Calculated properties

Task: estimate the r2SCAN+rVV10 result for a Si atom (in SiH2; bonded to 2 H, and to 2 O of the surface) of reacted SiH2Cl2 (split into SiH2 (on O) and 2 × Cl (with no bond to the surface)) on hydroxyl-covered MgO(111) bearing 13.1 bridge-bonded OH per nm² (surface concentration Γ = 1.09 nm⁻²) (remark: other products may be lower).
Answer: shortest bond length Si-H 1.46 Å, longest bond length Si-H 1.47 Å, bond length Si-O (to the surface) 1.69 Å and height above the adsorbate-free surface's top heavy atom 1.5 Å

Q: What does r2SCAN+rVV10 give for a Si atom (in SiH3; bonded to 3 H, and to Ge of the surface) of reacted Si2H6 (split into SiH3 (on Si) and SiH3 (on Ge)) on bare Si0.5Ge0.5(100), with buckled dimers (p(2×2)) (coverage 0.82 per nm²) (remark: one random arrangement of the alloy; other products may be lower)?
A: The shortest bond length Si-H is 1.48 Å, the longest bond length Si-H is 1.49 Å, the bond length Si-Ge (to the surface) is 2.37 Å and the height above the adsorbate-free surface's top heavy atom is 1.7 Å.

Task: estimate the r2SCAN+rVV10 result for a Si atom (bonded to 4 H, and to O and Hf of the surface) of intact adsorbed SiH4 on pristine (001) facet of m-HfO$_{2}$ (surface concentration Γ = 0.95 nm⁻²) (remark: the surface is metastable, as it has a lower form; at best metastable, as a reacted form is lower; a bond of the surface opens).
Answer: shortest bond length Si-H 1.47 Å, longest bond length Si-H 1.66 Å, bond length Si-O (to the surface) 1.68 Å, bond length Si-Hf (to the surface) 2.93 Å and height above the adsorbate-free surface's top heavy atom 0.8 Å

Q: What does r2SCAN+rVV10 give for a Si atom (in C4H12NSi; bonded to 2 H and N, and to O of the surface) of the adsorbed product of the step O-H* + SiH2(NEt2)2 → O-SiH2(NEt2)* + HNEt2 on hydroxylated wurtzite ZnO(10-10), with 3.0 terminal OH, 3.0 bridging OH and 3.0 H2O per nm² (coverage 0.75 per nm²) (remark: the product may have lower forms)?
A: The shortest bond length Si-H is 1.48 Å, the longest bond length Si-H is 1.49 Å, the bond length Si-N is 1.72 Å, the bond length Si-O (to the surface) is 1.64 Å and the height above the adsorbate-free surface's top heavy atom is 1.6 Å.

Q: What does r2SCAN+rVV10 give for a Si atom (bonded to 3 H and N, and to N of the surface) of intact adsorbed SiH3(NiPr2) on clean c-TaN(100) with a distorted structure (surface concentration Γ = 0.65 nm⁻²) (remark: the thin slab distorts; the surface is metastable, as it has a lower form; at best metastable, as a reacted form is lower)?
A: The shortest bond length Si-H is 1.56 Å, the longest bond length Si-H is 1.65 Å, the bond length Si-N is 1.74 Å, the bond length Si-N (to the surface) is 1.75 Å and the height above the adsorbate-free surface's top heavy atom is 1.2 Å.